Computed values

Compound; Space group; System; Functional; Remark; Surface energy σ [J/m^2]
Y3PtIn3Sn2; P-62m; (10-10) surface, 19.5 Å film; DFT-r2SCAN; -; 0.66
tetragonal GaRuZrSc (110) surface; P4mm; 6.9 Å thick layer; r2SCAN+SOC; -; 1.77
tetragonal AlAuTa₂ (100) surface; I4/mmm; 9.7 Å thick layer; vdW-DF3-opt1; doubtful: it includes the strain energy of another functional's geometry; 2.43
orthorhombic Zr₂Hf₂CN (100) surface; Cmmm; 3.8 Å thick layer; DFT-HSE06; doubtful: it includes the strain energy of another functional's geometry; 2.26
orthorhombic NiCoZrHf (110) surface; Amm2; 7.6 Å thick layer; vdW-DF2; doubtful: it includes the strain energy of another functional's geometry; 1.63
tetragonal CuHfGe₂ (100) surface; P4/nmm; 9.4 Å thick layer; HISS+SOC; doubtful: it includes the strain energy of another functional's geometry; 1.96
Mg8La; I4/mmm; (110) surface, 6.8 Å film; DFT (LDA); doubtful: it includes the strain energy of another functional's geometry; 0.78
L21 AlCo₂Ta (110) surface; -; 8.3 Å thick layer; HISS; doubtful: it includes the strain energy of another functional's geometry; 2.76
tetragonal Ni₄PtSc₅ (110) surface; P4/mmm; 8.9 Å thick layer; r2SCAN+rVV10; -; 1.60
hexagonal SnBr₂ (tin(II) bromide); P6₃/m; (101̄0) surface plane, 14.3 Å thick layer; PET-OMAD-S (machine-learned potential); -; 0.06
orthorhombic In₃Mg₂Ca₃ (010) surface; Immm; 9.8 Å thick layer; DFT-PBEsol; -; 0.66
SnGeTe2; Fdd2; (100) surface, 6.5 Å film; DFT-r2SCAN; -; 0.41
cubic FeLaF₆ (001) surface; Fm3̄m; 8.5 Å thick layer; DFT-PBEsol; -; 0.42
monoclinic Bi₃SbTe₂ (010) surface; C2/c; 20.9 Å thick layer; DFT-r2SCAN; -; 0.22
cubic FeRbCs₂F₆ (110) surface; Fm3̄m; 13.0 Å thick layer; DFT-PBEsol; -; 0.27
Sr2CuO2ClBr; I4mm; (100) surface, 3.9 Å film; DFT-HSE06; doubtful: it includes the strain energy of another functional's geometry; 0.63
orthorhombic CuPt₂ (100) surface; Pnma; 7.6 Å thick layer; PET-OMAD-S (machine-learned potential); -; 2.11
orthorhombic SnCoTi (100) surface; Pnma; 12.4 Å thick layer; SevenNet-l3i5 (machine-learned potential); -; 1.44
Mg2Zn3S5; I-4m2; (100) surface, 7.7 Å film; DFT (LDA); doubtful: it includes the strain energy of another functional's geometry; 0.74
tetragonal Co₃Mn (100) surface; I4/mmm; 3.5 Å thick layer; MACE-MPA-0 (machine-learned potential); -; 2.17
monoclinic Pb₄SSeTe₂ (010) surface; C2/m; 4.4 Å thick layer; DFT-r2SCAN; -; 0.21
hexagonal Al₃MnSc₃Si₂ (101̄0) surface; P6̄2m; 11.4 Å thick layer; DFT-HSE06; "not the ground state; doubtful: it includes the strain energy of another functional's geometry"; 1.50
monoclinic VNb₂C₂ (001) surface; C2/m; 16.5 Å thick layer; DFT-PBEsol; -; 2.87
tetragonal Sn₂AuLi₂ (001) surface; I4₁/amd; 19.6 Å thick layer; DFT-PBEsol; -; 0.99
tetragonal Ag₂PdSc₃ (110) surface; P4/mmm; 9.4 Å thick layer; DFT-HSE06; doubtful: it includes the strain energy of another functional's geometry; 1.22
hexagonal Ti₆ZrSb₆ (101̄1) surface; P6/mmm; 8.6 Å thick layer; DFT-PBEsol; -; 1.29
Sc2Pd2Ga; Immm; (001) surface, 11.5 Å film; HISS; doubtful: it includes the strain energy of another functional's geometry; 1.43
KTlCl2; R3m; (11-20) surface, 6.5 Å film; mBEEF; doubtful: it includes the strain energy of another functional's geometry; 0.21
monoclinic Zr₆C₅ (110) surface; C2/m; 9.5 Å thick layer; DFT-PBEsol; -; 2.58
Sc5Ru4In; P4/mmm; (101) surface, 9.4 Å film; DFT-HSE06; doubtful: it includes the strain energy of another functional's geometry; 2.09
tetragonal Pt₂MnSc (100) surface; I4/mmm; 8.2 Å thick layer; DFT-HSE06; doubtful: it includes the strain energy of another functional's geometry; 1.61
cubic GaPdBa (001) surface; P2₁3; 10.2 Å thick layer; r2SCAN+SOC; doubtful: it includes the strain energy of another functional's geometry; 0.74